RPBE run on lithium titanium tungsten oxide Li2TiWO6 (R3), +1.2% uniaxial strain along [0001] finished: calculated electronic band gap = 2.92 eV
r2SCAN+rVV10 run on orthorhombic CsPbBr3, +2% uniaxial strain along [100] finished: calculated electronic band gap = 3.29 eV